Calculated properties

Fe5SiAs [P4/mmm, No. 123], biaxial ε∥ = -1%, (001) plane by PBEsol -> lowest optical phonon at the zone centre (negative if imaginary) 110.3 cm⁻¹
ordered In0.5Ga0.5Se [R3m, No. 160] by r2SCAN+D3(BJ) -> lattice constant a 3.883 Å, lattice constant c 49.52 Å, density 5.277 g/cm³, mean distance to the nearest neighbour 2.539 Å
In5AlP3As3 [P3m1, No. 156] by r²SCAN -> volume 26.1 Å³ per atom
LaPd2As2 [Fmmm, No. 69] by PET-OMAD-S (machine-learned potential) -> bulk modulus 108 GPa
BaAg2Cl8 [I422] by PBEsol -> elastic constant C33 22.10 GPa, elastic constant C44 0.34 GPa, Poisson's ratio (Hill average) 0.424
Sr2AuZn [Amm2] by PET-MAD-S 1.6 (machine-learned potential) -> energy of formation -0.53 eV per atom
In2Ga2AlP5 [Imm2, No. 44] by r²SCAN (remark: doubtful) -> mean electron mass 0.39 electron masses
MgZnSSe [P-4m2, No. 115], biaxial ε∥ = +2%, (001) plane by r2SCAN+D4 -> volume 22.8 Å³ per atom